Calculated properties

r²SCAN run on YRhZn (P-62m), (10-10) surface, 6.1 Å film finished: surface formation energy = 1.5 J/m2
r²SCAN run on iron germanide (FeGe2), (100) film, approximately 9 Å thick, with Sn on the outermost Ge sites (remark: doubtful) finished: WF = 4.3 eV
r2SCAN+SOC run on Ag2SbS3 (Imm2), (100) surface, 9.2 Å film finished: calculated Eg^dir = 1.306 eV
HSE06 run on Ti2VMo2 (R-3m), Ta substituting for Ti, 1 in 14 finished: density of states N(E) averaged over approximately EF ± 0.4 eV = 0.865 states/eV per atom